Be2ZnCdTe4 (beryllium zinc cadmium telluride) (Pm) was studied in r2SCAN+D3(BJ)-ATM, where its low-frequency dielectric constant equals 10.
Within GAM, AgPN2 (I-42d) is found to have a low-frequency dielectric constant of 12.